DFT results

* ScAg2In (Fm-3m), (100) surface, ending in half a plane of Ag over ScIn: DFT (r2SCAN) tensile surface stress averaged over directions 1.3 N/m
* CuP15 (P-1), (1-10) surface, ending in P over P, P, 2 P, P and P: r²SCAN+rVV10 tensile surface stress averaged over directions 0.0 N/m
* Ba3Al2Ge2(001) surface (No. 71), Ba-terminated, with Ge beneath: DFT (r2SCAN) tensile surface stress averaged over directions 0.9 N/m
* Au2ZrAl(111) surface (No. 225), terminated by half a plane of Al, with Au beneath: DFT (r2SCAN) tensile surface stress averaged over directions 1.8 N/m
* SrSb2(10-2) surface (No. 11), Sb-terminated, with SrSb beneath: r²SCAN+rVV10 tensile surface stress averaged over directions 1.2 N/m
* Heusler HoPd2Sn(111) surface, terminated by half a plane of Sn, with Pd beneath: DFT (r2SCAN) tensile surface stress averaged over directions 1.2 N/m
* Hf5NiSn3(0001) surface (No. 193), terminated by half a plane of Hf2Ni, with Hf3Sn3 beneath: DFT (r2SCAN) tensile surface stress averaged over directions 1.6 N/m
* CsNb(PO4)2(001) surface (No. 12), terminated by half a plane of Cs, with O beneath: DFT (r2SCAN) tensile surface stress averaged over directions -0.3 N/m